Computed values

When a V$_{Ga}$-Al$_{Ga}$ pair in monoclinic gallia (charge -1, spin 1, on the Ga site with 4 O at a mean 1.84 Å and the Ga site with 4 O at a mean 1.84 Å, about C2h symmetry, nucleus: Ga with 4 O at 1.82 to 1.86 Å, 4.28 Å from the atom with the most spin, mean of 2 alike) is calculated with DD-PBE0 on HSE06 geometries, the ⁶⁹Ga quadrupolar coupling constant C$_Q$ is 15.8 MHz and the net spin within the atom's Voronoi cell is 0.000 electrons.

When Ni$_{i}$ in wurtzite gallium(III) nitride (charge +1, spin 1/2, about Cs symmetry, nucleus: Ga with 4 N at 1.94 to 1.95 Å, 3.92 Å from the atom with the most spin, mean of 2 alike) is calculated with PBEsol on HSE06 geometries, the ⁶⁹Ga quadrupolar coupling constant C$_Q$ is 13.2 MHz and the net spin within the atom's Voronoi cell is 0.011 electrons.

We ran r2SCAN on HSE06 geometries on Ag$_{Ga}$ in IGZO [P2/m, monoclinic] (Ga and Zn ordered in rows, charge +1, spin 1/2, about Cs symmetry, nucleus: Ga with 5 O at 1.89 to 2.14 Å, 2.14 Å from the atom with the most spin) and found that its ⁶⁹Ga quadrupolar coupling constant C$_Q$ is 15.4 MHz and its net spin within the atom's Voronoi cell is -0.006 electrons.